{"compound": "InBNP", "space_group": "R3m", "method": "PET-OMAD-S (machine-learned potential)", "remark": "without LO-TO splitting", "highest zone-center phonon frequency [cm-1]": 923}
{"compound": "B2 Co1 Re1", "space_group": "Amm2", "method": "DFT-PBEsol", "remark": "without LO-TO splitting", "highest zone-center phonon frequency [cm-1]": 748}
{"compound": "Al1 Mo4 Nb1", "space_group": "P-3m1", "method": "DFT-r2SCAN", "remark": "without LO-TO splitting", "highest zone-center phonon frequency [cm-1]": 380}
{"compound": "ordered Sc₀.₇₅In₀.₂₅N", "space_group": "I4/mmm", "system": "at 1.5 GPa", "method": "DFT-r2SCAN", "remark": "without LO-TO splitting", "highest zone-center phonon frequency [cm-1]": 536}
{"compound": "Be1 S4 Zn3", "space_group": "P3m1", "method": "DFT-PBEsol", "remark": "without LO-TO splitting", "highest zone-center phonon frequency [cm-1]": 581}
{"compound": "As2 Ba1 Mg1 Sr1", "space_group": "Cmc2₁", "system": "at 1 GPa", "method": "DFT-PBEsol", "remark": "without LO-TO splitting", "highest zone-center phonon frequency [cm-1]": 278}
{"compound": "Br1 Rb1 Se3", "space_group": "R3m", "method": "DFT (LDA)", "remark": "without LO-TO splitting", "highest zone-center phonon frequency [cm-1]": 290}
{"compound": "ordered In₀.₈Ga₀.₂P", "space_group": "I-4", "method": "MACE-MPA-0 (machine-learned potential)", "remark": "without LO-TO splitting", "highest zone-center phonon frequency [cm-1]": 326}
{"compound": "Al2 S1 Se2", "space_group": "I4₁md", "method": "PET-OMat-S (machine-learned potential)", "remark": "without LO-TO splitting", "highest zone-center phonon frequency [cm-1]": 482}
{"compound": "Mo1 Rh2", "space_group": "Cmcm", "method": "MACE-MPA-0 (machine-learned potential)", "remark": "without LO-TO splitting", "highest zone-center phonon frequency [cm-1]": 201}
{"compound": "In3Ga2B2As7", "space_group": "R3m", "system": "on the lattice of In3Ga2B2P7", "method": "PET-OMAD-S (machine-learned potential)", "remark": "without LO-TO splitting", "highest zone-center phonon frequency [cm-1]": 670}
{"compound": "As1 In3 P2", "space_group": "Pmn2₁", "method": "DFT-PBEsol", "remark": "without LO-TO splitting", "highest zone-center phonon frequency [cm-1]": 329}
{"compound": "LaTiPt2Al", "space_group": "I-4m2", "method": "DFT-PBEsol", "remark": "without LO-TO splitting", "highest zone-center phonon frequency [cm-1]": 315}
{"compound": "Cd2 O1 S1", "space_group": "P3m1", "system": "at 0.5 GPa", "method": "DFT (LDA)", "remark": "without LO-TO splitting", "highest zone-center phonon frequency [cm-1]": 427}
{"compound": "P4 Sr3 Zn2", "space_group": "C2/m", "method": "DFT-PBEsol", "remark": "without LO-TO splitting", "highest zone-center phonon frequency [cm-1]": 417}
{"compound": "Cu1 H2 Hf2", "space_group": "I4/mmm", "method": "DFT-HSE06", "remark": "doubtful: it relaxed to a cell whose proportions differ from the given one's by over 8%; without LO-TO splitting", "highest zone-center phonon frequency [cm-1]": 1297}
{"compound": "Ta2 W1", "space_group": "P4/nmm", "method": "DFT-HSE06", "remark": "without LO-TO splitting", "highest zone-center phonon frequency [cm-1]": 197}
{"compound": "Cr1 Na1 S4 Ti1", "space_group": "Cm", "system": "at 5 GPa", "method": "MACE-MPA-0 (machine-learned potential)", "remark": "without LO-TO splitting", "highest zone-center phonon frequency [cm-1]": 378}
{"compound": "ordered Sc₀.₂₅In₀.₂₅Al₀.₅N", "space_group": "P2/m", "method": "DFT-r2SCAN", "remark": "without LO-TO splitting", "highest zone-center phonon frequency [cm-1]": 680}
{"compound": "Hf1 Pt2 Se4 Te2", "space_group": "P-3m1", "system": "on the lattice of TiPt2Se4Te2", "method": "r2SCAN+rVV10", "remark": "without LO-TO splitting", "highest zone-center phonon frequency [cm-1]": 223}
{"compound": "Ba2 Bi1 Sb2", "space_group": "Immm", "method": "DFT-r2SCAN", "remark": "without LO-TO splitting", "highest zone-center phonon frequency [cm-1]": 122}
{"compound": "LiZn2GaO4", "space_group": "I-42m", "method": "DFT-HSE06", "remark": "without LO-TO splitting", "highest zone-center phonon frequency [cm-1]": 659}
{"compound": "Cl6 Li1 Mn1", "space_group": "C2/m", "method": "rVV10", "remark": "without LO-TO splitting", "highest zone-center phonon frequency [cm-1]": 366}
{"compound": "Cd3 Se1 Te5 Zn3", "space_group": "P3m1", "system": "+3% uniaxial strain along [0001], other dimensions held", "method": "Stillinger-Weber (force field)", "remark": "without LO-TO splitting", "highest zone-center phonon frequency [cm-1]": 282}